DFT results

We ran HSE06 on near-interface Ga_Hf in an a-HfO2/a-InGa3Zn2O8 stack (layer: amorphous HfO2, distance from interface 2: 5.8 Å, bonded atoms: 7 O) (remark: one site in one model; shallow levels aren't counted; includes a wider rearrangement of the stack) and found that its stable charge with the Fermi level at the VBM of amorphous InGa3Zn2O8 is 1 e and its stable charge with the Fermi level at the CBM of amorphous InGa3Zn2O8 is -1 e. When near-interface In_Al in an a-Al2O3/a-InGa3Zn2O8 stack (layer: amorphous Al2O3, distance from interface 2: 2.3 Å, bonded atoms: 4 O) is calculated with TASK (remark: one site in one model; shallow levels aren't counted), the stable charge with the Fermi level at the VBM of amorphous InGa3Zn2O8 is 2 e and the stable charge with the Fermi level at the CBM of amorphous InGa3Zn2O8 is 0.00 e.